Relaxed structures from a DFT study of Pt on Ag's site at the 1/2⟨110⟩ edge dislocation in Ag (Fm-3m)

They can include metastable forms and reference structures, such as a clean host or a free molecule. Learned potentials proposed many of the starting structures, and made any amorphous part.

The defect in the dipole's cell (Ag743Pt), relaxed in PBEsol with the first 502 atoms held:
744
Lattice="44.7243 0 0 0.0742 28.0606 2.4825 0 0 9.93" pbc="T T T"
Ag 17.828 1.309 0.727
Ag 14.84 1.382 0.706
Ag 21.371 8.113 0.733
Ag 26.768 0.944 0.816
Ag 29.738 0.881 0.825
Ag 32.713 0.858 0.827
Ag 35.686 0.871 0.828
Ag 38.652 0.923 0.821
Ag 41.619 1.02 0.801
Ag 23.794 1.052 0.793
Ag 20.813 1.187 0.76
Ag 2.205 8.219 0.763
Ag 18.615 8.267 0.823
Ag 4.942 8.344 0.886
Ag 15.89 8.344 0.969
Ag 7.666 8.354 1.034
Ag 10.408 8.318 1.119
Ag 13.159 8.323 1.093
Ag 7.291 3.689 1.427
Ag 10.323 3.689 1.405
Ag 13.361 3.683 1.412
Ag 16.388 3.652 1.448
Ag 22.384 3.413 1.539
Ag 1.283 3.509 1.516
Ag 19.396 3.549 1.497
Ag 4.277 3.631 1.471
Ag 28.517 10.221 1.529
Ag 31.339 10.193 1.513
Ag 34.165 10.188 1.512
Ag 36.99 10.206 1.524
Ag 39.812 10.262 1.542
Ag 28.304 3.215 1.581
Ag 31.247 3.175 1.585
Ag 34.188 3.17 1.587
Ag 37.128 3.201 1.586
Ag 25.353 3.294 1.567
Ag 40.073 3.27 1.574
Ag 43.03 3.377 1.551
Ag 25.702 10.288 1.553
Ag 22.903 10.407 1.585
Ag 42.62 10.367 1.566
Ag 20.121 10.562 1.635
Ag 39.712 17.345 1.584
Ag 25.831 17.373 1.585
Ag 17.342 10.686 1.708
Ag 23.053 17.515 1.652
Ag 20.268 17.665 1.696
Ag 17.464 17.769 1.726
Ag 14.562 10.723 1.789
Ag 8.808 5.973 2.09
Ag 11.844 5.965 2.076
Ag 14.892 5.957 2.115
Ag 32.773 19.72 2.148
Ag 17.975 5.896 2.209
Ag 5.738 5.956 2.161
Ag 30.025 19.703 2.204
Ag 35.52 19.691 2.205
Ag 41.464 5.625 2.344
Ag 23.972 5.651 2.331
Ag 44.409 5.737 2.311
Ag 21.005 5.773 2.288
Ag 2.676 5.865 2.253
Ag 32.761 12.556 2.338
Ag 27.299 19.698 2.344
Ag 38.246 19.675 2.345
Ag 29.819 5.511 2.363
Ag 32.726 5.492 2.366
Ag 35.631 5.503 2.367
Ag 38.542 5.545 2.361
Ag 26.904 5.562 2.354
Ag 27.154 12.611 2.386
Ag 29.958 12.569 2.353
Ag 35.565 12.558 2.35
Ag 38.371 12.588 2.378
Ag 24.356 12.707 2.422
Ag 41.173 12.672 2.41
Ag 21.567 12.853 2.458
Ag 18.78 12.996 2.5
Ag 24.57 19.807 2.48
Ag 40.269 26.726 2.541
Ag 25.29 26.754 2.535
Ag 22.306 26.885 2.501
Ag 19.326 27.015 2.471
Ag 16.354 27.112 2.452
Ag 15.985 13.076 2.55
Ag 21.801 19.961 2.551
Ag 18.983 20.08 2.573
Ag 31.277 26.631 2.572
Ag 34.289 26.625 2.573
Ag 37.287 26.649 2.564
Ag 28.276 26.666 2.561
Ag 19.32 1.252 3.226
Ag 13.339 1.399 3.183
Ag 16.335 1.353 3.197
Ag 31.307 7.837 3.17
Ag 34.17 7.833 3.171
Ag 25.595 7.933 3.179
Ag 28.447 7.867 3.174
Ag 37.033 7.854 3.174
Ag 39.893 7.911 3.177
Ag 22.768 8.042 3.195
Ag 42.737 8.008 3.181
Ag 0.821 8.142 3.21
Ag 28.582 14.949 3.192
Ag 31.373 14.935 3.154
Ag 34.161 14.929 3.153
Ag 36.953 14.933 3.188
Ag 25.787 15.014 3.243
Ag 39.749 14.986 3.238
Ag 28.253 0.907 3.305
Ag 31.225 0.865 3.309
Ag 34.2 0.86 3.31
Ag 37.169 0.891 3.308
Ag 25.282 0.993 3.289
Ag 40.134 0.966 3.295
Ag 22.304 1.118 3.26
Ag 43.105 1.082 3.269
Ag 19.987 8.192 3.252
Ag 3.578 8.291 3.299
Ag 22.998 15.146 3.287
Ag 20.211 15.298 3.324
Ag 17.251 8.322 3.375
Ag 6.304 8.363 3.445
Ag 17.415 15.407 3.36
Ag 20.63 22.358 3.43
Ag 17.692 22.455 3.404
Ag 14.527 8.338 3.522
Ag 23.609 22.231 3.481
Ag 9.034 8.334 3.572
Ag 11.785 8.315 3.603
Ag 26.657 22.117 3.568
Ag 38.895 22.092 3.571
Ag 29.737 22.073 3.653
Ag 32.779 22.068 3.678
Ag 35.819 22.06 3.653
Ag 5.781 3.67 3.93
Ag 8.806 3.692 3.894
Ag 11.843 3.686 3.887
Ag 14.876 3.675 3.91
Ag 32.771 17.316 3.92
Ag 35.542 17.3 3.949
Ag 23.871 3.349 4.037
Ag 41.549 3.32 4.047
Ag 44.516 3.442 4.017
Ag 20.892 3.481 4.002
Ag 2.778 3.575 3.977
Ag 17.894 3.609 3.955
Ag 27.108 10.249 4.022
Ag 29.928 10.204 4.002
Ag 32.752 10.188 3.993
Ag 35.578 10.193 3.999
Ag 38.402 10.228 4.015
Ag 24.3 10.341 4.05
Ag 41.218 10.309 4.035
Ag 27.222 17.332 4.026
Ag 30.001 17.311 3.951
Ag 38.321 17.31 4.025
Ag 26.83 3.249 4.058
Ag 29.776 3.19 4.066
Ag 32.718 3.168 4.068
Ag 35.658 3.181 4.069
Ag 38.599 3.23 4.064
Ag 44.016 10.436 4.065
Ag 21.511 10.482 4.09
Ag 24.442 17.438 4.104
Ag 18.733 10.634 4.151
Ag 15.952 10.715 4.233
Ag 21.663 17.594 4.159
Ag 18.868 17.723 4.195
Ag 22.225 24.591 4.223
Ag 19.252 24.716 4.192
Ag 13.175 10.72 4.3
Ag 31.262 24.349 4.346
Ag 34.299 24.343 4.347
Ag 28.23 24.369 4.316
Ag 37.328 24.352 4.319
Ag 25.218 24.456 4.268
Ag 16.433 5.937 4.64
Ag 7.278 5.972 4.6
Ag 10.327 5.968 4.559
Ag 13.363 5.963 4.571
Ag 31.397 19.716 4.645
Ag 34.149 19.71 4.645
Ag 19.499 5.839 4.736
Ag 4.199 5.92 4.693
Ag 28.363 5.532 4.842
Ag 31.273 5.498 4.847
Ag 34.178 5.494 4.849
Ag 37.086 5.52 4.848
Ag 25.441 5.602 4.827
Ag 40.001 5.581 4.837
Ag 22.495 5.708 4.795
Ag 42.932 5.678 4.812
Ag 1.173 5.801 4.769
Ag 31.359 12.56 4.825
Ag 34.163 12.555 4.823
Ag 36.968 12.568 4.845
Ag 28.661 19.69 4.751
Ag 36.885 19.673 4.752
Ag 28.556 12.584 4.85
Ag 39.773 12.623 4.877
Ag 25.754 12.651 4.886
Ag 22.96 12.776 4.922
Ag 25.937 19.738 4.901
Ag 17.839 27.069 4.942
Ag 20.174 12.93 4.96
Ag 17.383 13.045 5.007
Ag 23.192 19.886 5.006
Ag 20.397 20.026 5.048
Ag 26.782 26.703 5.033
Ag 38.779 26.68 5.037
Ag 23.798 26.817 5.001
Ag 20.815 26.952 4.968
Ag 29.774 26.643 5.051
Ag 32.783 26.625 5.056
Ag 35.791 26.632 5.053
Ag 32.767 14.932 5.63
Ag 35.556 14.927 5.65
Ag 20.813 1.187 5.725
Ag 17.828 1.309 5.692
Ag 14.84 1.382 5.671
Ag 29.877 7.848 5.654
Ag 32.739 7.832 5.652
Ag 35.602 7.84 5.655
Ag 27.019 7.895 5.659
Ag 38.464 7.878 5.658
Ag 24.177 7.982 5.667
Ag 41.318 7.954 5.66
Ag 21.371 8.113 5.698
Ag 44.147 8.07 5.673
Ag 2.206 8.219 5.728
Ag 29.979 14.938 5.652
Ag 38.352 14.95 5.695
Ag 27.184 14.973 5.7
Ag 24.391 15.073 5.749
Ag 26.768 0.944 5.781
Ag 29.738 0.881 5.79
Ag 32.713 0.858 5.792
Ag 35.686 0.87 5.793
Ag 38.651 0.923 5.786
Ag 41.619 1.02 5.766
Ag 23.794 1.052 5.758
Ag 18.615 8.267 5.788
Ag 21.605 15.224 5.789
Ag 18.814 15.36 5.824
Ag 4.942 8.344 5.851
Ag 15.89 8.344 5.934
Ag 22.113 22.297 5.934
Ag 19.157 22.411 5.897
Ag 7.666 8.354 5.999
Ag 25.123 22.168 6.002
Ag 10.408 8.318 6.084
Ag 13.159 8.323 6.058
Ag 28.201 22.086 6.099
Ag 37.353 22.067 6.1
Ag 31.261 22.07 6.155
Ag 34.295 22.064 6.155
Ag 4.277 3.631 6.436
Ag 7.291 3.689 6.392
Ag 10.324 3.689 6.37
Ag 13.361 3.683 6.378
Ag 16.388 3.652 6.413
Ag 31.386 17.315 6.411
Ag 34.156 17.31 6.41
Ag 28.304 3.215 6.546
Ag 25.353 3.294 6.532
Ag 40.073 3.27 6.54
Ag 22.384 3.413 6.504
Ag 43.03 3.377 6.516
Ag 1.283 3.509 6.481
Ag 19.396 3.549 6.462
Ag 28.517 10.221 6.494
Ag 31.34 10.193 6.478
Ag 34.165 10.188 6.477
Ag 36.99 10.206 6.489
Ag 25.702 10.289 6.518
Ag 39.812 10.262 6.507
Ag 42.62 10.367 6.531
Ag 28.612 17.314 6.467
Ag 36.931 17.296 6.466
Ag 39.712 17.345 6.549
Ag 25.831 17.373 6.55
Ag 31.247 3.175 6.55
Ag 34.188 3.17 6.552
Ag 37.128 3.201 6.55
Ag 22.903 10.407 6.55
Ag 20.121 10.562 6.6
Ag 23.053 17.515 6.617
Ag 17.343 10.687 6.673
Ag 20.268 17.665 6.661
Ag 17.464 17.769 6.691
Ag 23.719 24.522 6.727
Ag 20.736 24.657 6.689
Ag 17.773 24.765 6.664
Ag 14.563 10.723 6.754
Ag 32.781 24.347 6.833
Ag 35.816 24.342 6.819
Ag 26.722 24.403 6.775
Ag 29.744 24.354 6.817
Ag 38.835 24.379 6.779
Ag 11.843 5.965 7.041
Ag 5.738 5.956 7.126
Ag 8.807 5.973 7.055
Ag 14.893 5.957 7.08
Ag 32.773 19.72 7.113
Ag 2.676 5.865 7.218
Ag 17.974 5.896 7.174
Ag 30.026 19.703 7.169
Ag 35.52 19.691 7.17
Ag 29.819 5.511 7.328
Ag 32.726 5.492 7.331
Ag 35.631 5.503 7.332
Ag 38.542 5.546 7.326
Ag 26.904 5.562 7.319
Ag 41.464 5.625 7.309
Ag 23.972 5.651 7.296
Ag 44.409 5.737 7.276
Ag 21.005 5.773 7.252
Ag 29.958 12.569 7.318
Ag 32.761 12.556 7.303
Ag 35.565 12.558 7.314
Ag 38.371 12.589 7.343
Ag 27.299 19.698 7.309
Ag 38.246 19.675 7.31
Ag 27.154 12.611 7.351
Ag 24.356 12.707 7.386
Ag 41.173 12.673 7.375
Ag 21.567 12.853 7.423
Ag 24.57 19.807 7.445
Ag 19.326 27.015 7.436
Ag 16.354 27.112 7.416
Ag 18.78 12.996 7.465
Ag 15.985 13.076 7.515
Ag 21.801 19.961 7.516
Ag 18.983 20.08 7.538
Ag 31.277 26.631 7.537
Ag 34.289 26.625 7.538
Ag 37.287 26.649 7.529
Ag 28.276 26.666 7.526
Ag 40.269 26.726 7.506
Ag 25.29 26.754 7.5
Ag 22.306 26.885 7.466
Ag 13.339 1.398 8.148
Ag 31.307 7.837 8.135
Ag 34.17 7.833 8.136
Ag 25.595 7.933 8.144
Ag 28.447 7.867 8.139
Ag 37.033 7.854 8.139
Ag 39.893 7.911 8.141
Ag 42.737 8.008 8.146
Ag 31.374 14.934 8.119
Ag 34.161 14.929 8.118
Ag 22.304 1.118 8.225
Ag 43.105 1.082 8.234
Ag 19.32 1.252 8.191
Ag 16.335 1.353 8.162
Ag 22.768 8.043 8.16
Ag 0.821 8.142 8.175
Ag 19.987 8.192 8.217
Ag 28.582 14.949 8.157
Ag 36.954 14.932 8.153
Ag 25.787 15.014 8.208
Ag 39.749 14.986 8.203
Ag 28.253 0.907 8.27
Ag 31.225 0.865 8.274
Ag 34.2 0.86 8.275
Ag 37.169 0.891 8.273
Ag 25.282 0.993 8.254
Ag 40.134 0.966 8.26
Ag 3.578 8.291 8.264
Ag 17.251 8.322 8.34
Ag 22.998 15.146 8.252
Ag 20.211 15.298 8.289
Ag 17.414 15.407 8.325
Ag 6.304 8.363 8.41
Ag 23.609 22.231 8.445
Ag 20.63 22.358 8.395
Ag 17.692 22.455 8.369
Ag 9.034 8.333 8.537
Ag 14.527 8.338 8.487
Ag 26.657 22.117 8.533
Ag 38.895 22.092 8.536
Ag 11.785 8.315 8.568
Ag 29.736 22.073 8.618
Ag 32.778 22.068 8.644
Ag 35.819 22.06 8.618
Ag 2.778 3.575 8.942
Ag 17.894 3.609 8.92
Ag 5.782 3.67 8.895
Ag 8.805 3.692 8.86
Ag 11.843 3.686 8.852
Ag 14.877 3.675 8.874
Ag 30 17.311 8.915
Ag 32.771 17.316 8.884
Ag 35.542 17.3 8.913
Ag 26.83 3.249 9.023
Ag 29.776 3.19 9.031
Ag 32.718 3.168 9.033
Ag 35.658 3.181 9.034
Ag 38.599 3.23 9.029
Ag 23.871 3.349 9.002
Ag 41.55 3.319 9.012
Ag 44.516 3.442 8.982
Ag 20.893 3.481 8.967
Ag 27.108 10.249 8.987
Ag 29.928 10.204 8.967
Ag 32.752 10.188 8.958
Ag 35.578 10.193 8.964
Ag 38.402 10.228 8.98
Ag 24.3 10.341 9.015
Ag 41.218 10.309 9
Ag 44.016 10.436 9.03
Ag 27.222 17.332 8.99
Ag 38.321 17.309 8.989
Ag 21.51 10.483 9.055
Ag 18.732 10.634 9.116
Ag 24.442 17.438 9.068
Ag 21.663 17.594 9.123
Ag 15.952 10.715 9.198
Ag 18.868 17.723 9.159
Ag 25.218 24.456 9.233
Ag 22.225 24.591 9.188
Ag 19.252 24.716 9.157
Ag 13.175 10.721 9.265
Ag 31.262 24.349 9.311
Ag 34.3 24.343 9.312
Ag 28.231 24.369 9.281
Ag 37.328 24.352 9.284
Ag 10.328 5.968 9.524
Ag 13.363 5.963 9.535
Ag 16.434 5.937 9.606
Ag 7.278 5.973 9.566
Ag 31.397 19.716 9.609
Ag 34.149 19.71 9.609
Ag 1.173 5.801 9.734
Ag 19.5 5.839 9.701
Ag 4.199 5.92 9.658
Ag 28.661 19.69 9.715
Ag 36.885 19.673 9.716
Ag 28.363 5.532 9.807
Ag 31.273 5.498 9.812
Ag 34.178 5.494 9.814
Ag 37.086 5.52 9.813
Ag 25.441 5.602 9.792
Ag 40.001 5.581 9.802
Ag 22.495 5.708 9.76
Ag 42.932 5.678 9.777
Ag 28.556 12.584 9.816
Ag 31.36 12.56 9.79
Ag 34.163 12.555 9.788
Ag 36.968 12.568 9.81
Ag 39.773 12.623 9.842
Ag 25.754 12.651 9.851
Ag 22.961 12.776 9.887
Ag 20.174 12.93 9.925
Ag 25.937 19.739 9.865
Ag 20.815 26.952 9.932
Ag 17.839 27.069 9.906
Ag 17.383 13.045 9.972
Ag 23.192 19.886 9.97
Ag 20.397 20.026 10.012
Ag 29.774 26.643 10.015
Ag 32.783 26.625 10.02
Ag 35.791 26.632 10.017
Ag 26.782 26.703 9.997
Ag 38.779 26.68 10.001
Ag 23.798 26.817 9.965
Ag 29.877 7.848 10.619
Ag 32.739 7.832 10.617
Ag 35.602 7.84 10.62
Ag 27.019 7.895 10.624
Ag 38.464 7.878 10.623
Ag 24.177 7.982 10.632
Ag 41.318 7.954 10.625
Ag 44.147 8.07 10.638
Ag 29.979 14.938 10.616
Ag 32.767 14.932 10.595
Ag 35.557 14.928 10.613
Ag 38.352 14.95 10.66
Ag 27.184 14.973 10.664
Ag 24.391 15.073 10.713
Ag 21.605 15.224 10.753
Ag 18.814 15.36 10.788
Ag 22.113 22.297 10.898
Ag 19.158 22.411 10.861
Ag 25.123 22.168 10.966
Ag 28.2 22.085 11.064
Ag 31.261 22.07 11.119
Ag 34.295 22.064 11.119
Ag 37.354 22.067 11.065
Ag 28.612 17.314 11.432
Ag 31.387 17.315 11.375
Ag 34.156 17.31 11.374
Ag 36.93 17.296 11.43
Ag 17.773 24.765 11.628
Ag 26.722 24.403 11.739
Ag 38.835 24.379 11.743
Ag 23.719 24.522 11.691
Ag 20.736 24.657 11.653
Ag 32.781 24.346 11.797
Ag 35.816 24.342 11.783
Ag 29.744 24.354 11.781
Ag 2.851 1.276 0.741
Ag 5.831 1.368 0.715
Ag 8.823 1.405 0.701
Ag 11.833 1.405 0.698
Ag 44.596 1.147 0.771
Ag 0.684 10.512 1.604
Ag 3.462 10.66 1.665
Ag 6.243 10.735 1.747
Ag 42.491 17.479 1.652
Ag 0.55 17.63 1.696
Ag 3.348 17.743 1.724
Ag 6.171 17.835 1.728
Ag 14.645 17.824 1.748
Ag 9.02 10.731 1.815
Ag 11.79 10.717 1.832
Ag 9.001 17.84 1.758
Ag 11.822 17.844 1.76
Ag 43.964 12.809 2.443
Ag 7.437 27.15 2.446
Ag 10.405 27.171 2.443
Ag 13.383 27.162 2.445
Ag 2.026 12.959 2.48
Ag 4.818 13.069 2.525
Ag 40.978 19.774 2.481
Ag 43.251 26.848 2.509
Ag 1.507 26.976 2.477
Ag 4.473 27.086 2.457
Ag 7.613 13.108 2.574
Ag 10.405 13.104 2.603
Ag 13.192 13.098 2.594
Ag 43.749 19.925 2.553
Ag 1.847 20.049 2.575
Ag 4.698 20.14 2.56
Ag 7.538 20.189 2.563
Ag 10.405 20.201 2.584
Ag 13.271 20.192 2.582
Ag 16.133 20.155 2.579
Ag 1.36 1.215 3.239
Ag 4.34 1.33 3.209
Ag 7.324 1.394 3.188
Ag 10.328 1.409 3.181
Ag 42.54 15.107 3.282
Ag 0.601 15.259 3.318
Ag 3.395 15.385 3.349
Ag 6.198 15.467 3.372
Ag 9.005 15.478 3.407
Ag 11.808 15.476 3.414
Ag 14.612 15.459 3.394
Ag 0.2 22.323 3.432
Ag 3.14 22.427 3.405
Ag 6.051 22.504 3.402
Ag 8.955 22.534 3.387
Ag 11.862 22.538 3.386
Ag 14.773 22.514 3.391
Ag 41.943 22.197 3.484
Ag 2.074 10.591 4.115
Ag 41.102 17.404 4.103
Ag 4.852 10.709 4.188
Ag 43.881 17.557 4.161
Ag 1.95 17.694 4.195
Ag 4.76 17.791 4.207
Ag 7.583 17.837 4.225
Ag 10.409 17.847 4.244
Ag 13.234 17.837 4.239
Ag 16.056 17.801 4.22
Ag 43.33 24.554 4.229
Ag 1.578 24.682 4.196
Ag 4.529 24.783 4.181
Ag 7.472 24.843 4.172
Ag 16.297 24.804 4.174
Ag 10.41 24.864 4.166
Ag 13.352 24.852 4.168
Ag 7.633 10.738 4.269
Ag 10.405 10.722 4.314
Ag 40.338 24.426 4.272
Ag 42.57 12.736 4.909
Ag 0.633 12.886 4.944
Ag 39.61 19.711 4.901
Ag 2.989 27.038 4.95
Ag 5.954 27.124 4.935
Ag 14.869 27.142 4.929
Ag 8.921 27.168 4.928
Ag 11.895 27.173 4.926
Ag 3.421 13.023 4.984
Ag 6.216 13.098 5.03
Ag 42.357 19.85 5.008
Ag 41.76 26.783 5.007
Ag 44.74 26.915 4.975
Ag 9.009 13.108 5.075
Ag 11.798 13.101 5.087
Ag 14.588 13.092 5.057
Ag 0.429 19.992 5.05
Ag 3.273 20.1 5.058
Ag 17.56 20.122 5.059
Ag 6.118 20.168 5.06
Ag 8.968 20.198 5.063
Ag 11.84 20.2 5.065
Ag 14.703 20.178 5.063
Ag 44.594 1.149 5.737
Ag 2.851 1.276 5.706
Ag 5.831 1.368 5.679
Ag 8.823 1.406 5.666
Ag 11.834 1.407 5.664
Ag 41.147 15.039 5.743
Ag 43.934 15.184 5.784
Ag 1.998 15.329 5.817
Ag 4.796 15.43 5.844
Ag 16.013 15.439 5.86
Ag 7.601 15.473 5.875
Ag 10.406 15.48 5.897
Ag 13.209 15.471 5.89
Ag 43.439 22.261 5.937
Ag 1.669 22.38 5.898
Ag 4.594 22.468 5.887
Ag 7.507 22.521 5.878
Ag 10.412 22.541 5.867
Ag 13.318 22.53 5.87
Ag 16.23 22.489 5.878
Ag 40.429 22.137 6.006
Ag 0.685 10.514 6.57
Ag 3.462 10.661 6.631
Ag 42.491 17.479 6.618
Ag 11.882 24.863 6.65
Ag 6.243 10.736 6.712
Ag 0.553 17.631 6.663
Ag 3.357 17.751 6.687
Ag 6.171 17.814 6.696
Ag 8.992 17.847 6.72
Ag 11.819 17.846 6.726
Ag 14.645 17.824 6.713
Ag 41.836 24.488 6.732
Ag 0.092 24.622 6.694
Ag 3.053 24.738 6.669
Ag 6.002 24.809 6.663
Ag 14.824 24.833 6.652
Ag 8.944 24.859 6.651
Ag 9.02 10.732 6.78
Ag 11.79 10.719 6.797
Ag 43.965 12.809 7.408
Ag 2.028 12.963 7.447
Ag 40.978 19.774 7.446
Ag 1.502 26.981 7.445
Ag 4.473 27.086 7.422
Ag 7.437 27.151 7.412
Ag 10.409 27.176 7.41
Ag 13.383 27.163 7.41
Ag 4.818 13.071 7.49
Ag 7.613 13.109 7.54
Ag 43.749 19.925 7.519
Ag 1.846 20.053 7.538
Ag 10.405 20.204 7.546
Ag 13.271 20.193 7.548
Ag 16.133 20.155 7.544
Ag 43.25 26.849 7.474
Ag 10.403 13.108 7.57
Ag 13.192 13.099 7.559
Ag 4.698 20.138 7.557
Ag 7.539 20.187 7.56
Ag 10.327 1.409 8.146
Ag 1.361 1.214 8.204
Ag 4.341 1.329 8.174
Ag 7.324 1.393 8.153
Ag 42.541 15.107 8.247
Ag 0.603 15.26 8.283
Ag 3.4 15.396 8.316
Ag 6.198 15.464 8.344
Ag 8.967 22.54 8.349
Ag 8.999 15.489 8.374
Ag 11.807 15.478 8.379
Ag 14.611 15.46 8.359
Ag 41.944 22.196 8.449
Ag 0.196 22.324 8.4
Ag 3.127 22.433 8.368
Ag 6.053 22.483 8.369
Ag 11.866 22.54 8.353
Ag 14.772 22.514 8.356
Ag 2.074 10.591 9.08
Ag 41.103 17.405 9.069
Ag 43.883 17.557 9.124
Ag 4.53 24.777 9.143
Ag 7.472 24.837 9.134
Ag 16.298 24.804 9.139
Ag 10.413 24.866 9.134
Ag 13.353 24.853 9.134
Ag 4.853 10.71 9.153
Ag 7.633 10.739 9.234
Ag 1.954 17.697 9.16
Ag 4.769 17.806 9.183
Ag 10.404 17.849 9.209
Ag 13.231 17.838 9.203
Ag 16.055 17.802 9.186
Ag 7.574 17.852 9.2
Ag 40.338 24.426 9.237
Ag 43.328 24.555 9.195
Ag 1.575 24.684 9.164
Ag 10.405 10.722 9.278
Ag 42.57 12.736 9.873
Ag 0.633 12.886 9.908
Ag 3.421 13.024 9.948
Ag 39.611 19.71 9.866
Ag 44.739 26.916 9.941
Ag 2.991 27.036 9.914
Ag 5.954 27.122 9.898
Ag 14.87 27.142 9.894
Ag 8.92 27.166 9.892
Ag 11.896 27.173 9.892
Ag 6.216 13.099 9.997
Ag 9.009 13.11 10.04
Ag 14.588 13.092 10.022
Ag 42.36 19.85 9.974
Ag 0.438 19.993 10.015
Ag 3.28 20.1 10.023
Ag 17.559 20.122 10.024
Pt 6.117 20.166 10.024
Ag 8.96 20.198 10.028
Ag 11.83 20.2 10.03
Ag 14.7 20.178 10.028
Ag 41.759 26.783 9.972
Ag 11.798 13.101 10.051
Ag 41.146 15.038 10.708
Ag 43.932 15.183 10.748
Ag 1.996 15.328 10.781
Ag 4.796 15.435 10.81
Ag 16.014 15.439 10.825
Ag 7.601 15.479 10.841
Ag 4.608 22.453 10.839
Ag 7.495 22.505 10.83
Ag 10.408 22.539 10.833
Ag 13.316 22.53 10.837
Ag 16.231 22.488 10.843
Ag 10.407 15.479 10.861
Ag 13.21 15.471 10.854
Ag 43.44 22.261 10.904
Ag 1.674 22.379 10.864
Ag 40.428 22.137 10.97
Ag 3.064 24.727 11.63
Ag 6.002 24.812 11.621
Ag 8.934 24.848 11.612
Ag 14.824 24.833 11.617
Ag 11.881 24.862 11.615
Ag 41.836 24.488 11.697
Ag 0.094 24.62 11.659
